We ran r2SCAN meta-GGA on TiPdAl (P6_3/mmc, no. 194) and found that its volume is 15.3 Å³/atom.
We ran DFT (PBE) on Li2CaGe (Fm-3m, no. 225) and found that its bulk modulus is 37 GPa.
When NbI5 (P63/mmc) is calculated with optB86b-vdW, the theoretical band gap is 1.01 eV. Experiment gives NbI5 (phase not stated) a band gap of 1.0 eV.
We ran r2SCAN+U on Mg3Cr2O6 (C2/m) and found that its formation energy is -2.69 eV/atom.